Simulation summary

- BH3 adsorbed on Ru(0001)-(2×2)-O with 0.25 ML O in hcp hollows, molecular adsorption, coverage 0.99 nm⁻²: r2SCAN+rVV10 (remark: at best metastable, as a reacted form is lower in r2SCAN+rVV10) Bader charge on the adsorbate (net, positive for electron loss) -0.17 e, change in surface work function due to the adsorbate 0.00 eV
- N on O's site in amorphous InGaZnO4 (cooled at 3 K/ps): HSE06 (relaxed in HSE06) (remark: a learned potential made the glass; not checked against measurements, and a related check on crystals missed) standard deviation over sites of the effective correlation energy U 0.47 eV
- pristine Rh(111), Cl atom (bonded to Ti, and to Rh of the surface; one of 2 alike) of intact adsorbed TiCl4, adsorbed at an areal density of 1.01/nm²: RPBE ΔSCF on r2SCAN+rVV10 geometries (remark: its lab check passed, but had no case like this) E_B(Cl 2p3/2) (E_F = 0, calibrated to one experimental line) 198.40 eV
- B3 AlP, Zn at the Al position, defects of charge -1 at 1 × 10²⁰ cm⁻³, no scattering by free electrons or holes: HSE06 (partly with r2SCAN force constants) + T-matrix and Boltzmann transport (remark: the same calculation in r2SCAN missed its lab check on dopants that give free carriers; the defect's scattering is probably a little low) average phonon-defect scattering rate at 1 THz due to force-constant changes only 0.0087 ns⁻¹, average phonon-defect scattering rate at 1.5 THz due to force-constant changes only 0.046 ns⁻¹, average phonon-defect scattering rate at 2 THz due to force-constant changes only 0.17 ns⁻¹, average phonon-defect scattering rate at 3 THz due to force-constant changes only 3.0 ns⁻¹, average phonon-defect scattering rate at 4 THz due to force-constant changes only 27 ns⁻¹, average phonon-defect scattering rate at 6 THz due to force-constant changes only 31 ns⁻¹
- hexagonal Bi2S6Ta3 [P63/mcm, #193], r2SCAN-optimized geometry: r²SCAN Sharvin conductance per unit area through the (0001) plane 0.137 ×10¹⁵ S/m², Sharvin conductance per unit area through the (10-10) plane 0.218 ×10¹⁵ S/m², Sharvin conductance per unit area through the (11-20) plane 0.221 ×10¹⁵ S/m², Sharvin conductance per unit area through the (10-11) plane 0.223 ×10¹⁵ S/m²
- reaction [Ir(NH3)3(H2O)3]³⁺ + NH3 ⇌ [Ir(NH3)4(H2O)2]³⁺ + H2O in aqueous solution: DLPNO-CCSD(T)/CBS//B3LYP-D4 plus ωB97M-V/SMD solvation with no outer waters (remark: the same calculation in ωB97M-V/SMD missed its lab check; the method's mean absolute error on like measurements is 9.5 log units) log K for binding at 25 °C 12.6
- gaseous SiF2(NEtMe), name: (ethylmethylamido)difluorosilicon: ωB97M-V//ωB97X-D3(BJ) proportion of Si 3p character in the extra electron's orbital in the optimised anion structure 39 %, proportion of Si 3s character in the extra electron's orbital in the optimised anion structure 35 %, proportion of F 2p character in the extra electron's orbital in the optimised anion structure 11 %, proportion of N 2p character in the extra electron's orbital in the optimised anion structure 4 %, excess-electron orbital RMS radius (optimised anion) 1.7 Å
- non-crystalline HfO2 with 6.7 surface OH groups per square nanometer, reaction HfCl4 → HfCl3* + Cl* at a full inhibitor layer of (dimethylamino)trimethylsilane (bound by SiMe3(NMe2) + H* → SiC3H9* + C2H7N; 2.5 per nm²), less one molecule per cell,, surface cell area 1.19 nm²: HSE06-D3(BJ)//r2SCAN+rVV10 (remark: not checked against measurements; in the adsorbed product the ligand only bridges to the surface; one patch of a glass that a learned potential made) E(adsorbed products) − E(separated reactants) -2.44 eV
- alpha-quartz SiO2 [P3221], Zn on Si's site: DD-RSH-CAM no-phonon line energy for electron trapping by the defect in charge state -1 5.46 eV, relaxation energy E_rel (electron capture, initial charge -1) 1.67 eV, average vibrational quantum for electron capture by a centre of charge -1 92 meV, lower bound to the Huang-Rhys S factor for electron capture at a centre in charge state -1 18.2, classical electron capture barrier for charge state -1 2.15 eV, photoluminescence peak energy for radiative recombination of a conduction-band electron with the defect in charge state -1 3.79 eV
- antipolar orthorhombic (Pbca) ZrO2 with Te on 12.5% of the cation sites, stress-free, one quasi-random Zr28Te4O64 cell: r2SCAN+rVV10 (remark: not checked against measurements) shortest edge length of the pseudo-cubic unit cell 5.077 Å, middle pseudocubic lattice parameter 5.115 Å, longest pseudocubic lattice constant 5.298 Å
- dissociative electron attachment to gas-phase Hf(O)H2 yielding O⁻ and HfH2: ωB97M-V//ωB97X-D3(BJ) (remark: not checked against measurements; spin-contaminated) E_th (thermochemical, 0 K) 6.32 eV
- gas-phase dissociative ionization e⁻ + TaO(OMe) → TaO + OCH3⁺ (rearranged) + 2 e⁻: ωB97M-V//ωB97X-D3(BJ) (remark: not checked against measurements; spin-contaminated) E_th (thermochemical, 0 K) 11.72 eV
- reaction Pt(CH3)2(Cp)* → Pt(CH3)2* + (Cp)* on Si-terminated PtSi(011) (axes b < a < c): harmonic transition-state theory on rev-vdW-DF2 (remark: this method missed its lab check on barriers; a pose with a barely broken bond is lower; the barrier may be far too high, as the path may not begin at the reactant's lowest pose) log10 of the backward rate constant in site⁻¹ s⁻¹ at 300 °C and unit coverages 4.7
- vacancy-compensated Sc-doped Pca2₁ ZrO2, Sc on 6.25% of cation sites and vacancies on 1.56% of O sites, film orientation (111), 0% biaxial strain, single quasi-random Zr30Sc2O63 supercell, lowest unconstrained path located for switching 32 formula units: r²SCAN (remark: not checked against measurements; its saddle is one of uniform reversal) activation barrier for ferroelectric switching 28.8 meV per formula unit
- clean (010) face of orthorhombic NiSi (Pnma, shortest axis b), F atom (bonded to C; one of 3 alike) of intact adsorbed CF3COOH, adsorbed at an areal density of 0.89/nm²: PBEsol ΔSCF on r2SCAN+rVV10 geometries (remark: not checked against measurements; the thin slab distorts; the surface is metastable, as it has a lower form; at best metastable, as a reacted form is lower) F 1s XPS chemical shift referenced to F bonded to C in the free CF3COOH molecule after addition of the adsorbate-free surface's work function -2.12 eV
- pristine Au(111), ordered monolayer of the phosphonic acid C4H11O3P (R-PO(OH)2 → RPO3H* + ½ H2, R = butyl), grafting density 3.43 molecules/nm², 1 per simulation cell: rev-vdW-DF2 (remark: not checked against measurements; without the herringbone reconstruction) monolayer formation energy per molecule from the uncoated substrate and the vapor (negative values favorable) -0.68 eV, ΔE_rxn per unit area (vs uncoated surface + gas, negative if exothermic) -2.3 eV/nm², work function of the bare surface 5.46 eV
- Al0.25Ga0.75N capped with SiO2 on its polar surfaces, Al atom (bonded to 4 N at 1.88 to 1.93 Å; 1.4 Å into the Al0.25Ga0.75N from the interface at the N face (000-1) of Al0.25Ga0.75N) in a stack: PBEsol ΔSCF on HSE06 geometries (remark: atoms' shifts narrowly missed their lab check; one small model of the interface; the frozen core made Al's shifts 12% off in test molecules) Al 2p binding energy shift relative to the average inside the Al0.25Ga0.75N layer 0.25 eV, initial-state shift ΔE_B of the Al 2p level relative to its mean in the interior of the Al0.25Ga0.75N 0.12 eV, screening contribution to the Al 2p binding energy shift relative to the average in the Al0.25Ga0.75N interior 0.13 eV
- CH3CHFCH3 → CH3CHFCH2 + H (gas phase), parent molecule: 2-fluoropropane: CCSD(T)//ωB97X-D3(BJ) (remark: not checked against measurements) bond strength (BDE, 0 K) 4.37 eV
- amorphous In2O3, O atom (bonded to 3 In; 2.65 Å from the defect) at interstitial H (charge +1; as a hydroxyl; nearest metals In at 2.6 Å, In at 2.6 Å, In at 2.7 Å, In at 3.1 Å and In at 3.3 Å): HSE06 on r2SCAN geometries (remark: such values missed their lab check; a learned potential made the glass) ¹⁷O quadrupolar coupling constant C_Q 5.28 MHz
- pair of neutral Mg and Mo atoms in vacuum, lowest electronic state found, unrestricted calculation: scalar-relativistic r2SCAN (remark: spin-contaminated, so the true ground state's may differ) 2M_S at R = 1.8 Å 4, 2M_S at R = 2 Å 4
- added Ga atom in a-InGaZnO4, charge q = +3, average of all cells: HSE06 on r2SCAN geometries (remark: not checked against measurements; a learned potential made the glass) migration energy barrier to a distance of 10 Å, referenced to the lowest site 2.98 eV
- gas-phase dissociative electron attachment e⁻ + Hf(NEt2)2 → Hf(NEt2) + NEt2⁻: ωB97M-V//ωB97X-D3(BJ) (remark: not checked against measurements) E_th (thermochemical, 0 K) 3.07 eV
- amorphous phase of In-Ga-Zn-O with 1:3:6 cation stoichiometry, O atom (bonded to 1 In, 2 Ga and 1 Zn; 3.19 Å from the defect) at interstitial H (charge +1; as a hydroxyl; nearest metals Zn at 2.5 Å, Zn at 2.7 Å, In at 2.7 Å, Zn at 2.7 Å and Ga at 2.8 Å): HSE06 on r2SCAN geometries (remark: such values missed their lab check; a learned potential made the glass; includes a lasting rearrangement of the glass) ¹⁷O quadrupolar coupling constant C_Q 2.63 MHz
- amorphous Ga2O3, O atom (bonded to 3 Ga; 2.65 Å from the defect) at an O vacancy holding one H (charge -1; as H on metal; the missing O was bonded to 3 Ga; nearest metals Ga at 1.7 Å, Ga at 1.9 Å, Ga at 2.2 Å, Ga at 2.7 Å and Ga at 3.2 Å): r²SCAN (remark: not checked against measurements; a learned potential made the glass; metals trap two of the electrons, and in HSE06 such forms are almost never as stable as charge +1; without the cell's charged background, about 0.2 eV higher per unit of positive charge; with the core hole its sign may differ) initial-state O 1s core-level shift (CLS) from the mean O binding energy in the defect-free film -0.28 eV, change in the atom's initial-state O 1s binding energy on introducing the defect -0.33 eV
- pair of neutral Cl and Hf atoms in vacuum, lowest electronic state found, relative to the separated-atom limit: scalar-relativistic PBE0 (remark: not checked against measurements) energy relative to the separated atoms at R = 0.3 Å 7156.9 eV, energy relative to the separated atoms at R = 0.35 Å 4777.0 eV, energy relative to the separated atoms at R = 0.4 Å 3306.7 eV, energy relative to the separated atoms at R = 0.45 Å 2330.7 eV, energy relative to the separated atoms at R = 0.5 Å 1666.1 eV, energy relative to the separated atoms at R = 0.6 Å 905.9 eV
- interstitial O2 in amorphous In-Zn-O (In:Zn = 5:1), cavity-adjacent position occupied in the 0 charge state by spin-triplet O2, both O atoms uncoordinated by metal: r²SCAN (remark: a learned potential made the glass; not checked against measurements, and a related check on crystals missed; one site in one model; includes a lasting rearrangement of the glass) U_eff 0.22 eV
- sphalerite-structure GaN:La (4.17 at.% of cations), fully relaxed Ga46La2N48 supercell, one special quasi-random structure: r2SCAN+rVV10 (remark: not checked against measurements) a lattice parameter 4.533 Å
- TiF* → Ti* + F* on Si-terminated TiSi2(111) in the C54 structure: harmonic transition-state theory on optB88-vdW//rev-vdW-DF2 (remark: the same calculation in rev-vdW-DF2 missed its lab check on barriers) log10 of the forward rate constant in s⁻¹ at 200 °C 1.4, log10 of the forward rate constant in s⁻¹ at 300 °C 3.3, log10 of the forward rate constant in s⁻¹ at 400 °C 4.6, log10 of the backward rate constant in site⁻¹ s⁻¹ at 300 °C and unit coverages 12.4
- α-Cr2Ti, monocrystalline, zero surface specularity, mean over crystallographic orientations: r2SCAN + a Boltzmann size-effect model (remark: not checked against measurements; its bulk resistivity comes from a calculation that missed its lab check) 295 K resistivity of a 5 nm-thick film 27.0 μΩ·cm, 295 K resistivity of a 10 nm-thick film 20.7 μΩ·cm, 295 K resistivity of a 20 nm-thick film 17.3 μΩ·cm, 295 K resistivity of a 50 nm-thick film 15.2 μΩ·cm
- diamond-cubic Ge, complex of a substitutional C impurity and a substitutional Sn impurity, at the measured lattice, charge 0, atom: C with 3 Ge at 2.08 Å and 1 Sn at 2.27 Å, part of the defect: r2SCAN ΔSCF (remark: such values missed their lab check; one k-point can split like atoms by about 0.3 eV) C 1s XPS chemical shift vs. C on the Ge site (q = 0) -0.20 eV, initial-state C 1s binding-energy shift with respect to the C_Ge defect with charge 0 -0.19 eV, C 1s XPS shift due to final-state effects (referenced to carbon substituting for germanium in the 0 charge state) -0.01 eV
- Si(100)-(2×1), with one Cl on each dimer atom, reaction SiH3Cl → SiH3* + Cl* (opening one of the surface's Si-Si bonds), 1.18 nm² cell: r2SCAN+rVV10 (remark: this method missed its lab check on barriers) reaction barrier from the adsorbed state 2.88 eV, TS energy relative to separated reactants 2.69 eV
- aqueous oxidation of the Si-C bond of SiF3-CH3 (a cluster model of a low-k organosilicate) by H2O2 with F⁻, 3 extra explicit H2O, preassociated etchant at 1 mol/L, multistep oxidation: ωB97M-V/SMD//B3LYP-D4 (remark: this method missed its lab check; the change with temperature is unreliable; probably too high, as this functional overestimates saddles with a long O-O bond) Gibbs free energy barrier at 80 °C (largest rise from the reactants or any preceding minimum, including off-path minima) 143.8 kJ mol⁻¹, per-bond log10 TST rate (rate in s⁻¹) for 1 M preassociated etchant at T = 80 °C -8.4